{"compound": "S solute at the Σ11 (332)/[11̄0] symmetrical tilt grain boundary of bcc Mo", "system": "most stable site, one solute atom per 0.93 nm²", "method": "r2SCAN meta-GGA", "d_min(S-Mo) at the S solute [Å]": 2.27, "Bader charge of the S solute [e]": -1.18, "V_Vor(S solute) [Å3]": 13.1}